Computed values

Ag2GeS3(010) slab (No. 36), 6.9 Å film by PET-MAD-S 1.6 (machine-learned potential) → surface energy 0.24 J/m²
MgCd2HgSe4(010) slab (No. 8), 10.7 Å film by AM05 → surface energy 0.32 J/m²
LaCu2Si2(100) slab (No. 139), 4.1 Å film by PBE (remark: doubtful: it includes the strain energy of another functional's geometry) → surface energy 1.37 J/m²
rutile CrO2(001) slab (No. 136), 7.2 Å film by PBEsol → surface energy 1.79 J/m²
ε-Ag3Sn(100) slab, 11.9 Å film by PBEsol → surface energy 0.77 J/m²
antifluorite Mg2Sn (Fm-3m), (110) surface, 9.5 Å film by SevenNet-0 (machine-learned potential) → surface energy 0.59 J/m²
B3 AlP(110) slab, 11.6 Å film by r2SCAN+D3(BJ) (remark: doubtful: it includes the strain energy of another functional's geometry) → surface energy 1.19 J/m²
MgCd4S4Te (I-4m2), (100) surface, 4.3 Å film by PBE → surface energy 0.27 J/m²